DFT results

* fcc Cu with interstitial B at its Σ5 (310)[001] symmetric tilt grain boundary, 1 B atom per 0.20 nm² of GB, loaded normal to the GB at 0 K, lateral dimensions fixed, 40-site bicrystal, minimum width 3.6 Å, GB spacing 12 Å, strain relative to the clean bicrystal length, tension positive: r2SCAN meta-GGA normal traction at 18% strain 18.8 GPa, normal traction at 18.75% strain 18.9 GPa
* Σ9 (221) symmetric tilt grain boundary about the [1-10] axis in fcc Al, laterally clamped tension normal to the boundary at 0 K, bicrystal with 80 sites, least width 5.6 Å, boundary spacing 14 Å, 450 eV energy cutoff, clean bicrystal length as gauge length, tension counted positive: r2SCAN meta-GGA normal traction at 0% strain 0.1 GPa, normal traction at 3% strain 3.4 GPa, normal traction at 6% strain 5.8 GPa, normal traction at 9% strain 7.7 GPa, normal traction at 12% strain 8.3 GPa, normal traction at 15% strain 8.5 GPa